Simulation summary

Q: What does r2SCAN give for rhombohedral Nb4W2CoNi (R-3m) (remark: doubtful)?
A: The magnetic moment is 0.33 μ_B/atom.

Task: estimate the HSE06 result for tetragonal Zn3Se2Te (I-4m2) (+3% uniaxial strain along [100], other dimensions held).
Answer: onset energy of strong light absorption (abs. coeff. 10/μm) 3.410 eV, R(589 nm) 21.62 %, refractive index at a wavelength of 589 nm 2.737, k at 589 nm 0.046, refractive index at a wavelength of 193 nm 2.332 and k at 193 nm 2.479

Q: What does LDA give for cubic TaW2 (Fd-3m)?
A: The D(E) averaged from about 0.2 eV below to about 0.2 eV above EF is 0.947 states/eV per atom, the polycrystalline shear modulus in the Voigt-Reuss-Hill approximation is 81.63 GPa, the modulus of elasticity (Hill average) is 223.7 GPa, the C11 is 370.0 GPa, the C12 is 246.3 GPa and the C44 is 98.26 GPa.

Q: What does TASK give for KLa2NbO6 (R3)?
A: The onset energy of strong light absorption (abs. coeff. 10/μm) is 4.975 eV, the R(589 nm) is 10.37 %, the refractive index at a wavelength of 589 nm is 1.950, the k at 589 nm is 0.000, the refractive index at a wavelength of 193 nm is 1.949 and the k at 193 nm is 0.740.

Task: estimate the SCAN result for rhombohedral HgZnO2 (R-3m) (-1.6% biaxial strain in the (10-10) plane) (remark: doubtful: a label or description may not fit the structure that was computed).
Answer: directional harmonic mean hole mass ⟨1/mh*⟩⁻¹ 1.156 m_e

Q: What does LAK give for InB3P3As (Cm)?
A: The calculated minimum direct band gap is 0.681 eV.

Task: estimate the vdW-DF result for rhombohedral Ca4Co3Ir3Pb2 (R-3m) (+2% biaxial strain in the (0001) plane).
Answer: magnetic moment 0.31 μ_B/atom

Task: estimate the PET-OMAD-S (machine-learned potential) result for tetragonal Sc4ZrAg5 (P4/mmm).
Answer: V/N 19.3 Å3/atom

Task: estimate the HSE06 result for monoclinic InGa5P2As4 (Pm) (+2.4% biaxial strain in the (001) plane, other dimensions held).
Answer: electron effective mass 0.06 m_e

Task: estimate the rev-vdW-DF2 result for trigonal IrTeF (P3m1).
Answer: C13 39.78 GPa, C33 50.61 GPa, C44 21.57 GPa and ν_VRH 0.306

Task: estimate the HSE06 result for Rh5NiCu4 (P3m1) (on the lattice of Co5NiCu4).
Answer: calculated band gap 0.00 eV

Q: What does EAM (force field) give for Mo2Pt3 (P3m1) (at 12 GPa)?
A: The V/N is 14.7 Å3/atom.